DFT results

Crystal & Case & Functional & Remark & Result \\
\hline
low-cristobalite SiO2(101) (single-silanol coverage: 4.9 nm⁻²) & band of the O-H stretch of weakly hydrogen-bonded OH bonded to Si (2 modes per cell) at the reacting site before the step O-MoCl4* + BEt3 → O-MoEtCl3* + BEt2Cl (earlier: MoCl5 binds at O-H and loses Cl as HCl), 1.6 nm² cell & PBEsol & such values missed their lab check in r2SCAN+rVV10 & harmonic freq. (intensity-weighted avg.) 3480 cm^-1 \\
clean (111) surface of iridium & band of the symmetric Ir-N stretch of N bonded to two C and two Ir (mixed with the motion of the slab's own bonds; one mode per cell) at the reacting site before the step NMe2* + H* → HNMe2 (earlier: HNMe2 dissociates at a bond to H), 1.0 nm² cell & rev-vdW-DF2 & such values missed their lab check in r2SCAN+rVV10 & ν̃_harm 306 cm^-1 \\